Computed values

Crystal & Case & Method & Remark & Result \\
\hline
self-trapped holes (a peroxide at charge +2) in amorphous InGaZnO4 (cooled at 3 K/ps) & on atoms within a few Å of an O site at the top of the valence band, originally bonded to Ga at 1.86 Å, Zn at 2.01 Å, Ga at 2.08 Å, Zn at 2.16 Å & HISS & a learned potential made the glass; not checked against measurements, and a related check on crystals missed; a single hole may be bound too weakly; one site in one model; includes a lasting rearrangement of the glass & effective Hubbard correlation energy U of the defect -0.17 eV \\
an O vacancy near the interface of SiO2 on the polar faces of 4H-SiC & 3.4 Å into the amorphous SiO2 from interface 1, the Si face, (0001), of 4H-SiC against SiO2, at a site bonded to 2 Si & hybrid DFT (HSE06) & one site in one model; this method missed its lab check & effective correlation energy U for defect charge q = +1 -0.56 eV \\